Computed values

PBEsol gives cubic AgMnRhSn (space group F4̄3m) a lowest zone-center optical phonon frequency (negative if imaginary) of 108.3 cm-1. PET-MAD-S 1.6 (machine-learned potential) gives Mg2AgAu3Cu10 (space group Cm) a lowest zone-center optical phonon frequency (negative if imaginary) of 16.05 cm-1. MACE-MPA-0 (machine-learned potential) gives cubic lithium orthoantimonate (space group P4̄3n) a lowest zone-center optical phonon frequency (negative if imaginary) of 102.5 cm-1. PET-OMat-S+D3(BJ) (machine-learned potential) predicts that monoclinic C₂H₁₂F₆N₆Ti (space group C2/m) (under 4 GPa) has a lowest zone-center optical phonon frequency (negative if imaginary) of 78.98 cm-1. rVV10 gives monoclinic C₅H₆O₂ (space group P2₁/c) (under 4.5 GPa) a lowest zone-center optical phonon frequency (negative if imaginary) of 65.90 cm-1. MACE-MPA-0 (machine-learned potential) predicts that Zr2Ta5 (space group I4/mmm) has a lowest zone-center optical phonon frequency (negative if imaginary) of 45.59 cm-1. r2SCAN predicts that TaNb2VN4 (space group Pmm2) (+3% biaxial strain in the (001) plane, other dimensions held) has a lowest zone-center optical phonon frequency (negative if imaginary) of 162.0 cm-1. MACE-MPA-0 (machine-learned potential) gives triclinic RuS₄W₃ (space group P1̄) a lowest zone-center optical phonon frequency (negative if imaginary) of 71.32 cm-1. SevenNet-0 (machine-learned potential) gives Sr2ZnPAs (space group Cmc21) a lowest zone-center optical phonon frequency (negative if imaginary) of 65.23 cm-1. MACE-MPA-0 (machine-learned potential) gives orthorhombic CoLa₂N₃ (space group Immm) a lowest zone-center optical phonon frequency (negative if imaginary) of 92.70 cm-1. MACE-MPA-0 (machine-learned potential) predicts that monoclinic Ge₂HfO₈Si (space group C2/m) has a lowest zone-center optical phonon frequency (negative if imaginary) of 96.95 cm-1. MACE-MPA-0 (machine-learned potential) gives trigonal Al₃Ca₃O₁₄Si₂Ta (space group P321) a lowest zone-center optical phonon frequency (negative if imaginary) of 66.37 cm-1. MACE-MPA-0 (machine-learned potential) gives trigonal Co₄Mn₃Pt₃ (space group P3m1) a lowest zone-center optical phonon frequency (negative if imaginary) of 29.71 cm-1. PET-MAD-S 1.6+D3(BJ) (machine-learned potential) predicts that cubic F₆LiPRb₂ (space group Fm3̄m) has a lowest zone-center optical phonon frequency (negative if imaginary) of -237.2 cm-1. GFN1-xTB (tight binding) gives tetragonal Al₃As₂P (space group I4̄m2) a lowest zone-center optical phonon frequency (negative if imaginary) of 62.23 cm-1. rVV10 gives tetragonal AuGa₂LaRu (space group P4/nmm) a lowest zone-center optical phonon frequency (negative if imaginary) of -87.69 cm-1. PBEsol predicts that tetragonal BaF₂Li₂S₂Sr (space group P4mm) has a lowest zone-center optical phonon frequency (negative if imaginary) of 90.41 cm-1. PBEsol predicts that tetragonal HfTi₂Zn₃ (space group P4/mmm) has a lowest zone-center optical phonon frequency (negative if imaginary) of 100.2 cm-1. PBEsol gives monoclinic Ag₂Al₅ (space group C2/m) a lowest zone-center optical phonon frequency (negative if imaginary) of 44.52 cm-1. PBEsol gives tetragonal Cu₄Lu (space group I4/m) a lowest zone-center optical phonon frequency (negative if imaginary) of 107.7 cm-1. SevenNet-0 (machine-learned potential) gives rhombohedral C₄Hf₅N (space group R3̄m) a lowest zone-center optical phonon frequency (negative if imaginary) of 67.15 cm-1. PET-OMat-S (machine-learned potential) gives Ru4CuNi (space group P3m1) a lowest zone-center optical phonon frequency (negative if imaginary) of 68.33 cm-1. PBEsol predicts that orthorhombic MnO₈PbSb₂ (space group Cmmm) has a lowest zone-center optical phonon frequency (negative if imaginary) of 87.06 cm-1. PBEsol gives tetragonal AlAuGeSe₄ (space group I4̄) a lowest zone-center optical phonon frequency (negative if imaginary) of 36.66 cm-1.